First-principles data

hydrogen-terminated silicon (111) with one hydrogen atom on every surface atom, band of the skeletal bend at Mo bonded to Cl, two O and Si (mixed with the motion of the slab's own bonds; one mode per cell) at the reacting site after the step Si-H* + MoO2Cl2 → Si-MoO2Cl* + HCl, 1.2 nm² per periodic cell by rev-vdW-DF2 (remark: not checked against measurements; the product may have lower forms; less sure, as it couples to atoms that were held) -> infrared intensity (per cell, field normal to the surface) 0.2 km/mol
α-cristobalite SiO2(101) with a single-silanol density of 4.9 nm⁻², band of the C-C stretch of CH2 bonded to C and Si (mixed with the C-C stretch of CH3 bonded to C; rock of CH3 bonded to C; one mode per cell) at the reacting site after the step O-H* + Si(nPr)Cl3 → O-Si(nPr)Cl2* + HCl, 1.6 nm² per periodic cell by DFT-PBEsol (remark: not checked against measurements; the product may have lower forms) -> infrared intensity (per cell, field normal to the surface) 0.0 km/mol